DFT-PBE run on HgZnS2 (space group R3m), biaxial ε_∥ = -1.6%, (11-20) plane finished: energy relative to the unstrained cell = 3.854 meV/atom, mean in-plane stress, positive in tension = -1.649 GPa
PET-MAD-S 1.6 (machine-learned potential) run on ZrTiSe4 (space group I-4m2), uniaxially strained by +1.5% along [100] finished: energy relative to the unstrained cell = 2.940 meV/atom, uniaxial stress, positive in tension = 2.550 GPa
RPBE run on Nb2AsP (space group Imm2), biaxial ε_∥ = -1%, (001) plane finished: energy relative to the unstrained cell = 3.513 meV/atom, mean in-plane stress, positive in tension = -3.208 GPa
PET-OMat-S (machine-learned potential) run on AgNiCu2Al4 (space group Pmmm), biaxial ε_∥ = +1.5%, (001) plane finished: energy relative to the unstrained cell = 1.039 meV/atom, mean in-plane stress, positive in tension = 0.773 GPa
DFT-PBEsol run on Ba2SrTi3O9 (space group Cm), biaxial ε_∥ = +0.75%, (001) plane finished: energy relative to the unstrained cell = 0.474 meV/atom, mean in-plane stress, positive in tension = 1.209 GPa
PBE+D3 run on In8P7As (space group R3), [0001] axis strained by -3.6%, remaining dimensions unchanged finished: energy relative to the unstrained cell = 10.98 meV/atom, uniaxial stress, positive in tension = -4.140 GPa
DFT (r2SCAN) run on berthierite (FeSb2S4) (space group Pnma), +2.4% (001) biaxial strain, out-of-plane dimension fixed finished: energy relative to the unstrained cell = 9.034 meV/atom, mean in-plane stress, positive in tension = 2.916 GPa
SevenNet-l3i5+D3(BJ) (machine-learned potential) run on W2Mo2S7Se (space group P3m1), biaxial ε_∥ = +2%, (0001) plane finished: energy relative to the unstrained cell = 11.26 meV/atom, mean in-plane stress, positive in tension = 4.939 GPa
PET-MAD-S 1.6+D3(BJ) (machine-learned potential) run on Ta3NbO10 (space group Pm), applied [100]–[010] shear of +4.5% finished: energy relative to the unstrained cell = 4.946 meV/atom, shear stress = 2.561 GPa
PET-OMAD-S (machine-learned potential) run on Zn2SnSiO6 (space group R3), biaxial ε_∥ = +1.6%, (0001) plane finished: energy relative to the unstrained cell = 6.800 meV/atom, mean in-plane stress, positive in tension = 6.563 GPa
PET-OMAD-S (machine-learned potential) run on ZnSnBr6, free-standing 2D crystal, biaxially strained in plane by +2% finished: energy relative to the unstrained cell = 3.348 meV/atom, mean in-plane stress, positive in tension = 0.550 N/m
SevenNet-l3i5 (machine-learned potential) run on In2TeSe, free-standing 2D crystal, +2% in-plane uniaxial strain perpendicular to the shortest lattice vector finished: energy relative to the unstrained cell = 1.581 meV/atom, uniaxial stress, positive in tension = 0.662 N/m
DFT-PBEsol run on tellurium-I, biaxial ε_∥ = -2%, (0001) plane finished: energy relative to the unstrained cell = 4.263 meV/atom, mean in-plane stress, positive in tension = -0.974 GPa
MACE-MPA-0 (machine-learned potential) run on Ta2AsP (space group Imm2), biaxial ε_∥ = -2%, (001) plane finished: energy relative to the unstrained cell = 16.52 meV/atom, mean in-plane stress, positive in tension = -8.120 GPa
MACE-MPA-0 (machine-learned potential) run on cubic cesium lead trifluoride, biaxial ε_∥ = -2%, (001) plane finished: energy relative to the unstrained cell = 5.616 meV/atom, mean in-plane stress, positive in tension = -1.990 GPa
PET-OMAD-S (machine-learned potential) run on Zn4SSe2Te (space group I-4), +2.25% uniaxial strain along [100] finished: energy relative to the unstrained cell = 1.706 meV/atom, uniaxial stress, positive in tension = 1.103 GPa
DFT-PBEsol run on LuNbS6, free-standing 2D crystal, +3% in-plane uniaxial strain perpendicular to the shortest lattice vector finished: energy relative to the unstrained cell = 4.920 meV/atom, uniaxial stress, positive in tension = 2.438 N/m
GFN1-xTB (tight binding) run on SnSiGe2 (space group P-4m2), uniaxially strained by +3.6% along [001] finished: energy relative to the unstrained cell = 5.904 meV/atom, uniaxial stress, positive in tension = 2.131 GPa
PET-MAD-S 1.6 (machine-learned potential) run on Ru2SnSeS2 (space group Pc), uniaxially strained by +1% along [010] finished: energy relative to the unstrained cell = 1.277 meV/atom, uniaxial stress, positive in tension = 2.283 GPa
DFT (r2SCAN) run on H4MgCdO4, free-standing 2D crystal, biaxially strained in plane by +4% finished: energy relative to the unstrained cell = 13.80 meV/atom, mean in-plane stress, positive in tension = 2.937 N/m
PET-OMAD-S (machine-learned potential) run on Ti2CuZnSi4 (space group P-4m2), biaxial ε_∥ = +2.4%, (110) plane finished: energy relative to the unstrained cell = 12.36 meV/atom, mean in-plane stress, positive in tension = 5.780 GPa
SevenNet-0 (machine-learned potential) run on Ta2NbN3 (space group P3), uniaxially strained by -2.4% along [11-20] finished: energy relative to the unstrained cell = 3.393 meV/atom, uniaxial stress, positive in tension = -3.840 GPa
PW91 run on alpha-quartz silicon dioxide (space group P3121), biaxial ε_∥ = -1.2%, (0001) plane finished: energy relative to the unstrained cell = 0.772 meV/atom, mean in-plane stress, positive in tension = -0.890 GPa
vdW-DF-cx run on alpha-mercury(II) iodide (space group P42/nmc), biaxial ε_∥ = -2.4%, (001) plane (remark: doubtful: it relaxed to a cell whose proportions differ from the given one's by over 8%) finished: energy relative to the unstrained cell = 1.899 meV/atom, mean in-plane stress, positive in tension = -0.327 GPa